triclinic C$_{8}$H$_{12}$N$_{2}$O$_{5}$ (P$\bar{1}$)
functional: r²SCAN+rVV10
V/N: 8.6 Å³/atom

CaPt2Al3 (C2/m)
functional: r2SCAN
3d-projected local density of states at the Fermi level per eV per calcium atom: 0.27
5d-projected local density of states at the Fermi level per eV per platinum atom: 0.19
3p-projected local density of states at the Fermi level per eV per aluminum atom: 0.33

cubic SrY$_{3}$Fe (Pm$\bar{3}$m)
functional: r2SCAN
V/N: 32.7 Å³/atom

trigonal FePd$_{2}$O$_{6}$ (P$\bar{3}$1m)
functional: r²SCAN+rVV10
ΔE to next VB (same spin): 0.57 eV

CrNi5As (P4/mmm)
functional: r2SCAN
reflectivity (450 nm): 59 %
reflectivity (550 nm): 62 %
reflectivity (633 nm): 65 %
reflectivity (650 nm): 65 %

tetragonal SrCu$_{6}$Si$_{2}$ (P4/mmm)
functional: r2SCAN
reflectivity (450 nm): 52 %
reflectivity (550 nm): 57 %
reflectivity (633 nm): 61 %
reflectivity (650 nm): 62 %

orthorhombic LaNi$_{3}$In$_{6}$ (Pmmn)
functional: r2SCAN
theoretical bandgap: 0.00 eV

KZnP (P-6m2)
functional: r²SCAN+rVV10
CBM effective mass: 0.56 m₀